Task: estimate the r2SCAN+rVV10 result for the added Zr atom (originally bonded to 6 F) carrying 1 dmae (the surface has 1 F fewer; dmae = 2-dimethylaminoethoxide) on β-ZrF4(100) + 1 ZrF4 unit (1.54 nm^2 surface supercell).
Answer: Bader charge of the Zr atom 2.76 e, total Bader charge of the ligands -0.46 e, outward displacement of the Zr atom 0.28 Å, length of the Zr atom's shortest bond to the surface 2.05 Å and number of the Zr atom's remaining bonds to the surface 2